## NbKO3 (P4mm), K-site Ca, 25% Ca substitution
Hartree-Fock results
remark: doubtful
net spin moment of the cell: 0.000 μB
largest spin moment on one atom: 0.000 μB